At the transition-state theory on r2SCAN+rVV10 level, the reaction [C6H6N]* + GaMe3 → Me* + [C6H6N]GaMe2 (GaMe3 = trimethylgallium) at a full inhibitor layer of aniline (bound by aniline + OH* → C6H6N* + H2O; 4.2 per nm²) on a-HfO2 with a surface OH coverage of 6.7 per nm² (10 Pa gas pressure, 1.19 nm² cell) (remark: not checked against measurements; from a constrained structure, not a true saddle; one patch of a glass that a learned potential made; with estimated vibrations) shows a log10 of the net turnover frequency in s⁻¹ at 150 °C, neglecting competing reactions of -18.5, a log10 of the net turnover frequency in s⁻¹ at 250 °C, neglecting competing reactions of -15.7 and a log10 of the net turnover frequency in s⁻¹ at 350 °C, neglecting competing reactions of -13.8. At the transition-state theory on rev-vdW-DF2//r2SCAN+rVV10 level, the reaction O-H* + Cu(dmap)2 → O-Cu(dmap)* + Hdmap (Cu(dmap)2 = bis(1-dimethylamino-2-propoxo)copper) at a full inhibitor layer of (dimethylamino)trimethylsilane (bound by SiMe3(NMe2) + H* → SiC3H9* + C2H7N; 0.7 per nm²) on methylated a-SiO2 representing SiOCH, with surface densities of 2.8 nm⁻² for Si-CH3 and 1.4 nm⁻² for OH (10 Pa gas pressure, 1.45 nm² cell) (remark: not checked against measurements; one patch of a glass that a learned potential made; the slab may have a lower form; with estimated vibrations) shows a log10 of the net turnover frequency in s⁻¹ at 150 °C, neglecting competing reactions of -3.6, a log10 of the net turnover frequency in s⁻¹ at 250 °C, neglecting competing reactions of -2.3 and a log10 of the net turnover frequency in s⁻¹ at 350 °C, neglecting competing reactions of -2.1. According to transition-state theory on rev-vdW-DF2//r2SCAN+rVV10, the reaction MoCl5 → MoCl4* + Cl* at a full inhibitor layer of octylphosphonic acid (bound by OctPO3H2 → PC8H18O3* + ½ H2; 5.4 per nm²) on W(110) (clean surface) (10 Pa gas pressure, 1.48 nm² cell) (remark: not checked against measurements; an inhibitor lifts off the surface, over an unknown barrier; each molecule is taken to wait as the bound ion; from a constrained structure, not a true saddle; includes a rearrangement of the surface; the adsorbed precursor is ionized, so this holds only at about one per cell; the inhibitors move aside, over an unknown barrier; the top may be a constrained point on the way into the layer; with estimated vibrations) has a log10 of the net turnover frequency in s⁻¹ at 250 °C, neglecting competing reactions of -8.1, a log10 of the net turnover frequency in s⁻¹ at 400 °C, neglecting competing reactions of -6.5 and a log10 of the net turnover frequency in s⁻¹ at 550 °C, neglecting competing reactions of -5.7.